hydroxylated (101) surface of α-cristobalite SiO2, 4.9 OH nm⁻², all single silanols, reaction O-WCl4* + AlMe3 → O-WMeCl3* + AlMe2Cl (ligand swap with a co-reactant; following O-H* + WCl5 → O-WCl4* + HCl; the grafted W is bonded to one O and one OH of the surface), surface supercell of 1.63 nm² by r2SCAN+rVV10 (remark: not checked against measurements) -> activation barrier (from the adsorbed state) 0.00 eV, transition-state energy (relative to the separated reactants) -1.06 eV, reverse barrier (from the adsorbed products) 0.91 eV, overall barrier (largest rise from any state to a later one, desorption included) 1.37 eV
hydrogen-transfer step N2H4* + Me-amd* → NH2NH* + HMe-amd* over Ru(10-11), HMe-amd: N,N'-dimethylacetamidine, Me-amd: N,N'-dimethylacetamidinate by rev-vdW-DF2 (remark: not checked against measurements) -> reaction energy (each species adsorbed separately) -0.40 eV
P63mc ZnO containing 1.2×10²¹ cm⁻³ of Ti_Zn substitutional defects (2.78% of Zn sites), periodic charge-neutral doping, pristine r2SCAN lattice constants, SOC not included by LAK on r2SCAN geometries (remark: not checked against measurements) -> mean energy of the second-lowest Ti d level in the conduction band (above the valence band edge) 3.16 eV, bottom of the second-lowest Ti d level in the conduction band (above the valence band edge) 3.13 eV, top of the second-lowest Ti d level in the conduction band (above the valence band edge) 3.23 eV, filling of the second-lowest Ti d level in the conduction band 0.0 %, share on Ti of the second-lowest Ti d level in the conduction band 80 %
Σ43 (761)[-111] symmetric tilt grain boundary in bcc Nb by r²SCAN (remark: not checked against measurements) -> work of separation to the crystal's plain, relaxed faces 3.92 J/m², work of cleaving the perfect crystal on the boundary's planes 4.65 J/m²
wurtzite AlN with 16.7% In on the cation sublattice, the In atoms occupying only every other basal plane, σ = 0, Al40In8N48 cell, lowest unconstrained +P → −P path found for 48 f.u. by HSE06 on r2SCAN+rVV10 geometries -> calculated band gap (at the transition state) 3.65 eV
single Si vacancy at the mixed Pd/Si-terminated Pd2Si(11-21) surface (Fe2P type), surface atoms displaced to the lowest-energy structure found in the as-cut cell by r²SCAN (remark: not checked against measurements; may depend on the cell's size; may not be converged with the cell's size; the crystal distorts easily, so it may depend on the cell) -> magnitude of the saddle's imaginary frequency (across [11-2]) 0.2 THz
O vacancy near the interface of a HfO2 and SiO2 bilayer on Si(001), HfO2 outermost, first SiO2/a-HfO2 interface (no. 2), 3.5 Å inside the HfO2, site coordination 3 Hf by HSE06 (remark: one site in one model; one charge is only metastable; the defect moves or rebonds away from this site; a nearby site is lower; a lower state of another sort isn't counted; a lower structure may be missing; this method missed its lab check) -> transition level above valence band of Si (+2/+1) 2.48 eV, transition level below conduction band of Si (+2/+1) -1.36 eV, transition level above valence band of amorphous SiO2 (+2/+1) 5.99 eV, transition level below conduction band of amorphous SiO2 (+2/+1) 1.49 eV, transition level above valence band of amorphous HfO2 (+2/+1) 5.67 eV, transition level below conduction band of amorphous HfO2 (+2/+1) -0.12 eV
ferroelectric lithium metatantalate [R3c], interstitial Mo atom by r²SCAN (remark: the spin is unsure; a lower state may be missing; the guest may have taken a host atom's site) -> local moment on the Mo atom (charge +4, in its PAW sphere) 1.65 μB, local moment on the Mo atom (charge +3, in its PAW sphere) 2.39 μB, local moment on the Mo atom (charge +2, in its PAW sphere) 1.74 μB
substitutional F on the O site in amorphous In-Ga-O (In:Ga = 3:1), O site originally coordinated by Ga (1.91 Å) and three In (2.20, 2.21 and 2.33 Å) by r²SCAN (remark: a learned potential made the glass; not checked against measurements; one site in one model) -> reaction energy of filling the O vacancy (negative if favourable) (from ½F2, charge 0 when empty and +1 when filled, Fermi level at the conduction band minimum) -4.96 eV, reaction energy of filling the O vacancy (negative if favourable) (from ½F2, charge +2 when empty and +1 when filled, Fermi level at the conduction band minimum) -3.83 eV
Si2N2O [Cmc21], Al on Si's site next to a vacancy of N, charge 0, atom: O with 1 Si at 1.61 Å and 1 Al at 1.67 Å, 1.7 Å from the defect by r²SCAN -> Bader charge of O (ground state) -1.63 e, change in the Bader charge of O (from the perfect crystal) 0.01 e
Si(100)-(2×1), with one F on each dimer atom, etch step (*Si)2(*SiF)SiF + NH3(g) → (*Si)2(*SiF)Si(NH2) + HF(g) (NH3 replacing F), 1.18 nm² cell by r2SCAN+rVV10 (remark: this method missed its lab check on barriers) -> activation barrier (from the adsorbed state) 0.72 eV, transition-state energy (relative to the separated reactants) 0.12 eV, reverse barrier (from an intermediate) 0.49 eV, overall barrier (largest rise from any state to a later one, desorption included) 1.16 eV
heavily arsenic-doped 3C-SiC (F-43m) with 1.56% silicon-site substitution (7.6×10²⁰ cm⁻³), periodic charge-neutral doping, pristine r2SCAN lattice constants, SOC not included by HSE06 on r2SCAN geometries (remark: not checked against measurements) -> band velocity relative to the undoped band's (corrected for the array's band folding, at the Fermi surface) 1, spectral weight kept by the unfolded band (at the Fermi surface) 99 %, share of the band on As (at the Fermi surface) 2.3 %, share of the band on the replaced atom before doping (at the Fermi surface) 1.1 %